First-principles data

## Tl$_{2}$ReCl$_{5}$F in #107
r2SCAN+rVV10 shifted to the HSE06 gap results
refractive index at long wavelengths: 2.03
electronic permittivity: 4.12
refractive index at 589 nm: 2.10
birefringence at long wavelengths: 0.044
birefringence at 589 nm: 0.058
Abbe number: 18

## AgPtF$_{4}$ in #140
r2SCAN shifted to the HSE06 gap results
refractive index at long wavelengths: 2.34
electronic permittivity: 5.50
refractive index at 589 nm: 2.59
birefringence at long wavelengths: 0.280
birefringence at 589 nm: 0.283
onset of direct absorption at 1 per μm: 1.52 eV

## SrTh(BO$_{3}$)$_{2}$ in #148
r2SCAN shifted to the HSE06 gap results
refractive index at long wavelengths: 1.72
electronic permittivity: 2.97
refractive index at 589 nm: 1.74
birefringence at long wavelengths: 0.062
birefringence at 589 nm: 0.066
Abbe number: 57

## CaAg$_{2}$HgCl$_{6}$ in #146
r2SCAN+rVV10 shifted to the HSE06 gap results
refractive index at long wavelengths: 1.92
electronic permittivity: 3.67
refractive index at 589 nm: 1.97
birefringence at long wavelengths: 0.029
birefringence at 589 nm: 0.033
Abbe number: 21

## TlPuGe$_{2}$Br$_{8}$ in #2
r2SCAN+rVV10 shifted to the HSE06 gap results
refractive index at long wavelengths: 2.01
electronic permittivity: 4.05
refractive index at 589 nm: 2.08
birefringence at long wavelengths: 0.101
birefringence at 589 nm: 0.121
Abbe number: 21

## Pm2P3N7 in C2/c
r2SCAN shifted to the HSE06 gap results
refractive index at long wavelengths: 2.22
electronic permittivity: 4.91
refractive index at 589 nm: 2.27
birefringence at long wavelengths: 0.093
birefringence at 589 nm: 0.104
Abbe number: 31

## AuN2Te in P-1
r2SCAN+rVV10 shifted to the HSE06 gap results
refractive index at long wavelengths: 2.59
electronic permittivity: 6.71
refractive index at 589 nm: 3.17
birefringence at long wavelengths: 0.896
birefringence at 589 nm: 1.995
onset of direct absorption at 1 per μm: 1.93 eV

## CaSO$_{4}$·2H$_{2}$O gypsum
r2SCAN+rVV10 shifted to the HSE06 gap results
refractive index at long wavelengths: 1.56
electronic permittivity: 2.42
refractive index at 589 nm: 1.57
birefringence at long wavelengths: 0.012
birefringence at 589 nm: 0.011
Abbe number: 84
observed: refractive index 1.521 (at 589 nm), size of the birefringence 0.009 (gypsum, approximate value)

## Tl$_{2}$Ni$_{3}$F$_{8}$ in #12
r2SCAN+U shifted to the HSE06 gap results
refractive index at long wavelengths: 1.67
electronic permittivity: 2.80
refractive index at 589 nm: 1.70
birefringence at long wavelengths: 0.035
birefringence at 589 nm: 0.044
Abbe number: 32

## NdSeF in #129
r2SCAN shifted to the HSE06 gap results
refractive index at long wavelengths: 2.47
electronic permittivity: 6.10
refractive index at 589 nm: 2.67
birefringence at long wavelengths: 0.207
birefringence at 589 nm: 0.331
onset of direct absorption at 1 per μm: 2.14 eV

## Hf(P$_{2}$S$_{6}$)$_{2}$ in #88
r2SCAN shifted to the HSE06 gap results
refractive index at long wavelengths: 2.39
electronic permittivity: 5.69
refractive index at 589 nm: 2.53
birefringence at long wavelengths: 0.247
birefringence at 589 nm: 0.306
Abbe number: 11

## FrTl4Br5 in Immm
r2SCAN+rVV10 shifted to the HSE06 gap results
refractive index at long wavelengths: 2.06
electronic permittivity: 4.25
refractive index at 589 nm: 2.16
birefringence at long wavelengths: 0.028
birefringence at 589 nm: 0.030
Abbe number: 14